Simulation summary

DFT-r2SCAN gives rosiaite-type lead metaantimonate an a-axis lattice constant of 5.318 angstrom and a c of 5.406 angstrom. Experiment gives PbSb2O6 (P-31m) a = 5.298, c = 5.375 Å (hexagonal, X-ray diffraction).
DFT-PBE gives substitutional magnesium on the indium site in AuInSb<sub>2</sub> in R3m (substitution level 1/7) an a-axis lattice constant of 4.585 angstrom, a c of 21.69 angstrom, an average distance from the dopant site to its 4 nearest neighbors of 2.834 angstrom and a relative change in volume per atom of -0.509 %.
DFT-PBEsol predicts that Mo<sub>4</sub>Ti<sub>3</sub>ZrSi<sub>8</sub> in C2 has an a-axis lattice constant of 5.917 angstrom, a unit-cell parameter b of 10.24 angstrom and a c of 8.433 angstrom.
DFT-PBE predicts that substitutional antimony on the silicon site (site 2 of 3) in Pd<sub>4</sub>GeSi<sub>3</sub> in Pm (with 8.33% antimony and -3% equibiaxial strain parallel to (010) in the ordered crystal's frame) has an a-axis lattice constant of 5.508 angstrom, a unit-cell parameter b of 3.723 angstrom, a c of 6.042 angstrom, an average distance from the dopant site to its 8 nearest neighbors of 2.726 angstrom and a relative change in volume per atom of 2.109 %.
DFT-r2SCAN predicts that substitutional strontium on the sodium site in Li<sub>3</sub>NaS<sub>2</sub> in Fd-3m (substitution level 1/4) has an a-axis lattice constant of 11.98 angstrom, an average distance from the dopant site to its 12 nearest neighbors of 3.139 angstrom and a relative change in volume per atom of 6.642 %.
DFT (LDA) predicts that CrVTi<sub>4</sub>C<sub>4</sub> in P-1 has an a-axis lattice constant of 2.962 angstrom, a unit-cell parameter b of 5.133 angstrom and a c of 7.193 angstrom.
DFT-PBE gives Ga3AlAs4 in Cm an a-axis lattice constant of 15.10 angstrom, a unit-cell parameter b of 4.064 angstrom and a c of 7.037 angstrom.
DFT-PBEsol predicts that substitutional lead on the tantalum site (site 3 of 3) in NbTa<sub>3</sub>TiC<sub>5</sub> in R3m (11.1% Pb doping) has an a-axis lattice constant of 3.151 angstrom, a c of 38.60 angstrom, an average distance from the dopant site to its 6 nearest neighbors of 2.341 angstrom and a relative change in volume per atom of 2.626 %.